1. Al5GaSe6, two-dimensional structure: LAK (remark: doubtful: it includes the strain energy of another functional's geometry) mixing energy relative to isostructural GaSe and AlSe sheets -4.517 meV per atom